Simulation summary

single-layer ZrSe3 in contact with ZrSiTe
functional: r²SCAN+rVV10
unrelaxed work of adhesion: 0.324 J m-2
out-of-plane spacing between the 2D layer and the electrode: 3.36 angstrom
work function Φ of the contact: 4.94 eV
vacuum-level shift ΔE_vac upon sheet adsorption: 0.0222 eV

single-layer arsenene in contact with graphite
functional: r²SCAN+rVV10
unrelaxed work of adhesion: 0.270 J m-2
out-of-plane spacing between the 2D layer and the electrode: 3.56 angstrom
work function Φ of the contact: 4.30 eV
vacuum-level shift ΔE_vac upon sheet adsorption: 0.325 eV

single-layer GeS in contact with NiAl (110)
functional: r²SCAN+rVV10
remark: the sheet didn't stay whole
unrelaxed work of adhesion: 1.14 J m-2
out-of-plane spacing between the 2D layer and the electrode: 2.44 angstrom
work function Φ of the contact: 4.89 eV
vacuum-level shift ΔE_vac upon sheet adsorption: -0.281 eV

single-layer MoS2 in contact with Sc (0001)
functional: r²SCAN+rVV10
remark: the sheet didn't stay whole
unrelaxed work of adhesion: 2.43 J m-2
out-of-plane spacing between the 2D layer and the electrode: 2.11 angstrom
work function Φ of the contact: 3.70 eV
vacuum-level shift ΔE_vac upon sheet adsorption: 1.13 eV

single-layer SnO in contact with ZrSiS
functional: r²SCAN+rVV10
unrelaxed work of adhesion: 0.250 J m-2
out-of-plane spacing between the 2D layer and the electrode: 3.38 angstrom
work function Φ of the contact: 4.81 eV
vacuum-level shift ΔE_vac upon sheet adsorption: -0.133 eV

monolayer MoTe2 on Mo(110)
functional: r²SCAN+rVV10
unrelaxed work of adhesion: 1.59 J m-2
out-of-plane spacing between the 2D layer and the electrode: 2.62 angstrom
work function Φ of the contact: 4.77 eV
vacuum-level shift ΔE_vac upon sheet adsorption: -0.525 eV

monolayer WSSe (S side down) on VTe2
functional: r²SCAN+rVV10
unrelaxed work of adhesion: 0.286 J m-2
out-of-plane spacing between the 2D layer and the electrode: 3.54 angstrom
work function Φ of the contact: 4.83 eV
vacuum-level shift ΔE_vac upon sheet adsorption: -0.648 eV

single-layer BiOBr in contact with In (001)
functional: r²SCAN+rVV10
unrelaxed work of adhesion: 0.266 J m-2
out-of-plane spacing between the 2D layer and the electrode: 3.40 angstrom
work function Φ of the contact: 4.08 eV
vacuum-level shift ΔE_vac upon sheet adsorption: 0.392 eV

single-layer MoS2 in contact with Zn (0001)
functional: r²SCAN+rVV10
unrelaxed work of adhesion: 0.449 J m-2
out-of-plane spacing between the 2D layer and the electrode: 3.12 angstrom
work function Φ of the contact: 4.37 eV
vacuum-level shift ΔE_vac upon sheet adsorption: 0.299 eV

single-layer WSSe (Se side down) in contact with Bi (0001)
functional: r²SCAN+rVV10
unrelaxed work of adhesion: 0.269 J m-2
out-of-plane spacing between the 2D layer and the electrode: 3.51 angstrom
work function Φ of the contact: 3.91 eV
vacuum-level shift ΔE_vac upon sheet adsorption: 0.655 eV

single-layer ZrS3 in contact with Co (0001)
functional: r²SCAN+rVV10
remark: the sheet didn't stay whole
unrelaxed work of adhesion: 2.38 J m-2
out-of-plane spacing between the 2D layer and the electrode: 1.94 angstrom
work function Φ of the contact: 5.17 eV
vacuum-level shift ΔE_vac upon sheet adsorption: -0.345 eV

single-layer SnS2 in contact with Pb (111)
functional: r²SCAN+rVV10
unrelaxed work of adhesion: 0.508 J m-2
out-of-plane spacing between the 2D layer and the electrode: 2.99 angstrom
work function Φ of the contact: 3.89 eV
vacuum-level shift ΔE_vac upon sheet adsorption: 1.21 eV

single-layer PbI2 in contact with TaSe2
functional: r²SCAN+rVV10
unrelaxed work of adhesion: 0.205 J m-2
out-of-plane spacing between the 2D layer and the electrode: 3.53 angstrom
work function Φ of the contact: 5.61 eV
vacuum-level shift ΔE_vac upon sheet adsorption: -0.139 eV

single-layer SnS2 in contact with RuAl (110)
functional: r²SCAN+rVV10
remark: the sheet didn't stay whole
unrelaxed work of adhesion: 5.45 J m-2
out-of-plane spacing between the 2D layer and the electrode: 1.81 angstrom
work function Φ of the contact: 4.85 eV
vacuum-level shift ΔE_vac upon sheet adsorption: 0.946 eV

single-layer SnSe2 in contact with NbSe2
functional: r²SCAN+rVV10
unrelaxed work of adhesion: 0.256 J m-2
out-of-plane spacing between the 2D layer and the electrode: 3.38 angstrom
work function Φ of the contact: 5.79 eV
vacuum-level shift ΔE_vac upon sheet adsorption: -0.116 eV

single-layer α-In2Se3 (octahedral In down) in contact with Sc (0001)
functional: r²SCAN+rVV10
remark: the sheet didn't stay whole
unrelaxed work of adhesion: 7.19 J m-2
out-of-plane spacing between the 2D layer and the electrode: 1.29 angstrom
work function Φ of the contact: 3.56 eV
vacuum-level shift ΔE_vac upon sheet adsorption: 0.620 eV

single-layer HfSe2 in contact with IrO2 (110)
functional: r²SCAN+rVV10
unrelaxed work of adhesion: 0.407 J m-2
out-of-plane spacing between the 2D layer and the electrode: 2.25 angstrom
work function Φ of the contact: 6.02 eV
vacuum-level shift ΔE_vac upon sheet adsorption: -0.412 eV

single-layer antimonene in contact with Co (0001)
functional: r²SCAN+rVV10
unrelaxed work of adhesion: 1.46 J m-2
out-of-plane spacing between the 2D layer and the electrode: 2.38 angstrom
work function Φ of the contact: 5.07 eV
vacuum-level shift ΔE_vac upon sheet adsorption: -0.764 eV

single-layer α-In2Se3 (octahedral In down) in contact with NbS2
functional: r²SCAN+rVV10
unrelaxed work of adhesion: 0.261 J m-2
out-of-plane spacing between the 2D layer and the electrode: 3.27 angstrom
work function Φ of the contact: 6.30 eV
vacuum-level shift ΔE_vac upon sheet adsorption: -1.54 eV

single-layer ZrSe3 in contact with Pb (111)
functional: r²SCAN+rVV10
remark: the sheet didn't stay whole
unrelaxed work of adhesion: 0.899 J m-2
out-of-plane spacing between the 2D layer and the electrode: 3.04 angstrom
work function Φ of the contact: 3.96 eV
vacuum-level shift ΔE_vac upon sheet adsorption: 1.14 eV

monolayer ZrS2 on HfTe2
functional: r²SCAN+rVV10
unrelaxed work of adhesion: 0.238 J m-2
out-of-plane spacing between the 2D layer and the electrode: 3.46 angstrom
work function Φ of the contact: 4.89 eV
vacuum-level shift ΔE_vac upon sheet adsorption: 0.432 eV

monolayer WSSe (S side down) on TiSe2
functional: r²SCAN+rVV10
unrelaxed work of adhesion: 0.278 J m-2
out-of-plane spacing between the 2D layer and the electrode: 3.37 angstrom
work function Φ of the contact: 5.52 eV
vacuum-level shift ΔE_vac upon sheet adsorption: -0.819 eV

single-layer Bi2Se3 in contact with Re (10-10)
functional: r²SCAN+rVV10
remark: the sheet didn't stay whole
unrelaxed work of adhesion: 4.39 J m-2
out-of-plane spacing between the 2D layer and the electrode: 1.75 angstrom
work function Φ of the contact: 4.82 eV
vacuum-level shift ΔE_vac upon sheet adsorption: 0.312 eV

single-layer MoSe2 in contact with Mo (100)
functional: r²SCAN+rVV10
remark: the sheet didn't stay whole
unrelaxed work of adhesion: 2.24 J m-2
work function Φ of the contact: 3.92 eV
vacuum-level shift ΔE_vac upon sheet adsorption: 0.603 eV

single-layer arsenene in contact with V (110)
functional: r²SCAN+rVV10
remark: the sheet didn't stay whole
unrelaxed work of adhesion: 2.07 J m-2
out-of-plane spacing between the 2D layer and the electrode: 2.22 angstrom
work function Φ of the contact: 4.92 eV
vacuum-level shift ΔE_vac upon sheet adsorption: -0.417 eV

monolayer Bi2Se3 on VTe2
functional: r²SCAN+rVV10
unrelaxed work of adhesion: 0.257 J m-2
out-of-plane spacing between the 2D layer and the electrode: 3.53 angstrom
work function Φ of the contact: 4.82 eV
vacuum-level shift ΔE_vac upon sheet adsorption: 0.150 eV

single-layer ZrSe3 in contact with Pt (100)
functional: r²SCAN+rVV10
remark: the sheet didn't stay whole
unrelaxed work of adhesion: 2.09 J m-2
out-of-plane spacing between the 2D layer and the electrode: 2.26 angstrom
work function Φ of the contact: 5.81 eV
vacuum-level shift ΔE_vac upon sheet adsorption: -0.902 eV

monolayer BiOCl on Cu(110)
functional: r²SCAN+rVV10
unrelaxed work of adhesion: 0.527 J m-2
out-of-plane spacing between the 2D layer and the electrode: 2.30 angstrom
work function Φ of the contact: 4.46 eV
vacuum-level shift ΔE_vac upon sheet adsorption: -0.207 eV

monolayer WSi2N4 on W(110)
functional: r²SCAN+rVV10
unrelaxed work of adhesion: 0.429 J m-2
out-of-plane spacing between the 2D layer and the electrode: 3.42 angstrom
work function Φ of the contact: 4.90 eV
vacuum-level shift ΔE_vac upon sheet adsorption: -0.971 eV

single-layer SnS2 in contact with Al (111)
functional: r²SCAN+rVV10
remark: the sheet didn't stay whole
unrelaxed work of adhesion: 6.59 J m-2
out-of-plane spacing between the 2D layer and the electrode: 1.64 angstrom
work function Φ of the contact: 4.12 eV
vacuum-level shift ΔE_vac upon sheet adsorption: 1.87 eV

single-layer α-In2Se3 (octahedral In down) in contact with Os (10-10)
functional: r²SCAN+rVV10
remark: the sheet didn't stay whole
unrelaxed work of adhesion: 3.90 J m-2
out-of-plane spacing between the 2D layer and the electrode: 1.93 angstrom
work function Φ of the contact: 5.20 eV
vacuum-level shift ΔE_vac upon sheet adsorption: -0.850 eV

single-layer ZrSe2 in contact with NbS2
functional: r²SCAN+rVV10
unrelaxed work of adhesion: 0.271 J m-2
out-of-plane spacing between the 2D layer and the electrode: 3.28 angstrom
work function Φ of the contact: 6.29 eV
vacuum-level shift ΔE_vac upon sheet adsorption: -0.301 eV